Computed values

BaCa2Bi2 in P-3m1; PBEsol+D3(BJ) (remark: doubtful: the cell and its end members may not have kept one structure); mixing energy relative to Ba3Bi2 and Ca3Bi2 in the P-3m1 structure -23 meV atom⁻¹